| compound | system | functional | remark | BE(C 1s) relative to E_vac of the surface prior to adsorption (single-line experimental calibration) [eV] |
|---|---|---|---|---|
| SiO₂ (amorphous, Si-CH₃ coverage 4.1 nm⁻²) | C atom (in a molecule with no bond to the surface; bonded to N and 2 C; C-N 1.36 Å, C-C 1.39 to 1.41 Å) of intact adsorbed benzotriazole, surface concentration Γ = 0.69 nm⁻² | r2SCAN ΔSCF on r2SCAN+rVV10 geometries | its lab check passed, but had no case like this; one small patch, and a learned potential made the glass | 290.48 |